Simulation summary

| Compound | Space group | System | Method | Result |
|---|---|---|---|---|
| trigonal intermetallic Ni3AuInBi | P3m1, #156 | - | HSE06 hybrid DFT | calculated energy band gap 0.00 eV |
| hexagonal intermetallic Ti3Co2Cu3 | P-62m, #189 | (10-10) slab, 16.8 Å thick film | HSE06 hybrid DFT | D(E) averaged from about 0.2 eV below to about 0.2 eV above EF 0.375 states/eV per atom |